First-principles data

| Formula | Case | Method | Effective coordination number (ECN) of Ce | Mean bond length around Ce [Å] | Effective coordination number (ECN) of Hf | Mean bond length around Hf [Å] | Effective coordination number (ECN) of O | Mean bond length around O [Å] |
|---|---|---|---|---|---|---|---|---|
| non-polar orthorhombic (Pbcn) HfO2 with Ce on 6.25% of the cation sites | clamped to the polar phase's (001) plane at +1% biaxial strain, in its own lowest orientation, one quasi-random Hf30Ce2O64 cell | r2SCAN+rVV10 | 5.9 | 2.251 | 5.9 | 2.101 | 2.9 | 2.107 |